Simulation summary

DFT (r2SCAN) gives SrMg2AuGe [I4mm] an intraband plasma frequency of 4.65 eV, an rms Fermi velocity ⟨v_F²⟩^(1/2) of 7.34 ×10⁵ m/s, a λ × ρ_0 of 17.5 ×10⁻¹⁶ Ω m², a smallest principal plasma frequency of 3.93 eV, a largest principal plasma frequency of 5.82 eV and an electrical resistivity times electron mean free path (ρ·λ) for transport along the best axis of 12.9 ×10⁻¹⁶ Ω m².

DFT (r2SCAN) gives CaPd3PtB [P6/mmm] an intraband plasma frequency of 4.02 eV, an rms Fermi velocity ⟨v_F²⟩^(1/2) of 5.68 ×10⁵ m/s, a λ × ρ_0 of 18.2 ×10⁻¹⁶ Ω m², a smallest principal plasma frequency of 3.54 eV, a largest principal plasma frequency of 4.83 eV and an electrical resistivity times electron mean free path (ρ·λ) for transport along the best axis of 13.1 ×10⁻¹⁶ Ω m².